{"compound": "WS2, doped with 10^20.7 cm⁻³ Ta, grown at 900 °C with anion share 0.8", "method": "HSE06 defect energies with mass action", "remark": "an upper limit", "log10 of the compensating charge concentration in cm⁻³": 12}
{"compound": "CuGaSe₂:P (27% CuGaS₂, [P] = 10^18 cm⁻³, growth temperature 575 °C, anion share 0.5, Cu share 0.9)", "method": "VASP (PBEsol)", "log10 of the compensating charge concentration in cm⁻³": 15.15, "dopant supersaturation [eV]": 0.119}
{"compound": "silicon (dopant: boron, concentration: 10^19.95 atoms/cm³, growth temperature: 1200 °C)", "method": "HSE (25% exact exchange in Si, 33% in Ge) defect energies with mass action", "remark": "an upper limit", "log10 of the compensating charge concentration in cm⁻³": 12}
{"compound": "crystal of GaP with zinc doping of 10^17 per cm³, thermally annealed at 475 °C following 500 °C growth at anion share 0.5 under hydrogen at 10^−1 bar", "method": "Our DFT code (r2SCAN)", "remark": "an upper limit", "log10 of the compensating charge concentration in cm⁻³": 12}
{"compound": "Cu2O, doped with 10^17 cm⁻³ K, grown at 450 °C with anion share 0.5", "method": "VASP (PBEsol)", "remark": "an upper limit", "log10 of the compensating charge concentration in cm⁻³": 12}
{"compound": "CuI with 20% CuBr, doped with 10^16.5 cm⁻³ Li, grown at 200 °C with anion share 0.9", "method": "HSE (33% exact exchange) defect energies in mass action", "remark": "an upper limit", "log10 of the compensating charge concentration in cm⁻³": 12}
{"compound": "Na-doped (10^19.2 cm⁻³) SnS alloyed with 35% SnSe and grown at 200 °C with an anion share of 1", "method": "Our DFT code (r2SCAN)", "remark": "an upper limit", "log10 of the compensating charge concentration in cm⁻³": 12}
{"compound": "Sb-doped (10^17.75 cm⁻³) CdTe alloyed with 25% ZnTe and grown at 1000 °C with an anion share of 0.2", "method": "VASP (PBEsol with hybrid band edges)", "log10 of the compensating charge concentration in cm⁻³": 17.23, "dopant supersaturation [eV]": -0.479}
{"compound": "ZnTe, doped with 10^17 cm⁻³ P, grown at 400 °C with anion share 0.3", "method": "VASP (PBEsol)", "remark": "an upper limit", "log10 of the compensating charge concentration in cm⁻³": 12}
{"compound": "Ge, doped with 10^20 cm⁻³ Ga and 10^20.7 cm⁻³ Sn, grown at 900 °C", "method": "Our DFT code (r2SCAN)", "remark": "an upper limit", "log10 of the compensating charge concentration in cm⁻³": 12}
{"compound": "crystal of AlSb with zinc doping of 10^17.6 per cm³, thermally annealed at 400 °C following 400 °C growth at anion share 0.27 under hydrogen at 10^−1 bar", "method": "HSE (33% exact exchange) defect energies in mass action", "remark": "an upper limit", "log10 of the compensating charge concentration in cm⁻³": 12}
{"compound": "Nb-doped MoSe₂ (10^20.3 cm⁻³) grown at 700 °C with an anion share of 0.85", "method": "Our DFT code (r2SCAN)", "remark": "an upper limit", "log10 of the compensating charge concentration in cm⁻³": 12}
{"compound": "SnS co-doped with 10^18.52 cm⁻³ Na and 10^18.4 cm⁻³ Pb and grown at 300 °C with an anion share of 1", "method": "Our DFT code (r2SCAN)", "remark": "an upper limit", "log10 of the compensating charge concentration in cm⁻³": 12}
{"compound": "4H polytype of SiC containing 10^17.6 Al atoms/cm³ and 10^19.8 Ge atoms/cm³ as dopants after growth at 1400 °C with anion share 1", "method": "HSE06 defect energies in mass action", "remark": "an upper limit", "log10 of the compensating charge concentration in cm⁻³": 12}
{"compound": "4H-SiC, doped with 10^17.5 cm⁻³ Al and 10^17.2 cm⁻³ Sn, grown at 1700 °C with anion share 1", "method": "Our DFT code (r2SCAN)", "remark": "an upper limit", "log10 of the compensating charge concentration in cm⁻³": 12}
{"compound": "ZnSe incorporating 38% ZnS and 10^15.6 nitrogen atoms per cm³, grown at 600 °C with anion share 0.31 under a hydrogen pressure of 10^0 bar and subsequently heat-treated at 600 °C", "method": "HSE (33% exact exchange) defect energies in mass action", "remark": "hydrogen from H2 or its compound with the anion, whichever gives it the lower chemical potential; an upper limit", "log10 of the compensating charge concentration in cm⁻³": 12}
{"compound": "Ta-doped (10^20.61 cm⁻³) WSe₂ alloyed with 5% WS₂ and grown at 1100 °C with an anion share of 0.8", "method": "VASP (PBEsol with hybrid band edges)", "remark": "an upper limit", "log10 of the compensating charge concentration in cm⁻³": 12}
{"compound": "10^15 cm⁻³ Mg-doped CuAlS₂ from growth at 800 °C, Cu share 0.86 and anion share 1", "method": "VASP (PBEsol with hybrid band edges)", "log10 of the compensating charge concentration in cm⁻³": 18.31, "dopant supersaturation [eV]": -1.17}
{"compound": "GeSi alloy (Si content: 50%, B concentration: 10^20/cm³, growth: 900 °C in 10^−2.5 bar hydrogen, post-growth anneal: 400 °C)", "method": "Our DFT code (r2SCAN)", "remark": "an upper limit", "log10 of the compensating charge concentration in cm⁻³": 12}
{"compound": "germanium (dopant: gallium, concentration: 10^19.35 atoms/cm³, growth temperature: 800 °C)", "method": "VASP (PBEsol with hybrid band edges)", "remark": "an upper limit", "log10 of the compensating charge concentration in cm⁻³": 12}
{"compound": "GaAs, doped with 10^17.4 cm⁻³ Zn, grown at 520 °C with anion share 0.5", "method": "VASP (PBEsol)", "remark": "an upper limit", "log10 of the compensating charge concentration in cm⁻³": 12}
{"compound": "Nb-doped (10^20.7 cm⁻³) WS₂ alloyed with 17% WSe₂ and grown at 1000 °C with an anion share of 0.9", "method": "VASP (PBEsol with hybrid band edges)", "remark": "an upper limit", "log10 of the compensating charge concentration in cm⁻³": 12}
{"compound": "MoS₂ incorporating 5% WS₂ and 10^16.8 tantalum atoms per cm³, grown at 950 °C with anion share 1 under a hydrogen pressure of 10^−4 bar and subsequently heat-treated at 675 °C", "method": "Our DFT code (r2SCAN)", "remark": "hydrogen from H2 or its compound with the anion, whichever gives it the lower chemical potential; an upper limit", "log10 of the compensating charge concentration in cm⁻³": 12}
{"compound": "cubic-phase BN containing 10^19.5 Be atoms/cm³ after growth at 1100 °C with anion share 1", "method": "Our DFT code (r2SCAN)", "remark": "an upper limit", "log10 of the compensating charge concentration in cm⁻³": 12}